{"compound": "NbAl₂W₁₂", "space_group": "I4/m, No. 87", "method": "DFT (r2SCAN)", "cell volume per atom [A^3/atom]": 15.9}
{"compound": "Fr₃CuAg₂Sb₂", "space_group": "C2/m, No. 12", "method": "DFT (r2SCAN)", "B0 [GPa]": 17}
{"compound": "Nb₃WMo₈(001) slab", "space_group": "Immm, No. 71", "system": "4.7 Å thick", "method": "HSEsol", "remark": "doubtful: it includes the strain energy of another functional's geometry", "surface energy σ [J m-2]": 4.19}
{"compound": "Ag2Al2SeS3", "space_group": "C2", "method": "DFT-PBEsol", "cell volume per atom [A^3/atom]": 21.5}
{"compound": "AuCu₃Sn₂Bi₂", "space_group": "P3m1, No. 156", "method": "PET-OMat-S (machine-learned potential)", "cell volume per atom [A^3/atom]": 21.7}
{"compound": "Sc₃PdGa₂", "system": "slab cut parallel to the (101) plane, ~9 Å thick ({310} of the parent cubic lattice), outermost Ga replaced by Al", "method": "DFT-PBEsol", "density of states within about 0.2 eV of the Fermi energy [states/eV per atom]": 0.856}
{"compound": "LaYSbTe", "space_group": "R3m, No. 160", "system": "neutral Sb vacancy defect, 28 atoms per supercell, pure elements as reference", "method": "DFT (r2SCAN)", "E_f [eV]": 4.02}
{"compound": "Hf₄CN₃", "space_group": "P4/mmm, No. 123", "system": "neutral N vacancy defect (site 1 of 2), 32 atoms per supercell, pure elements as reference", "method": "DFT (r2SCAN)", "remark": "doubtful", "E_f [eV]": 3.58}